First-principles data

## Ta3W (P2/m)
revTPSS results
calculated band gap: 0.00 eV